{"compound": "stannite Cu2FeSnS4(100) slab", "system": "8.1 Å thin film", "method": "LDA", "remark": "not the ground state", "WF [eV]": 5.28}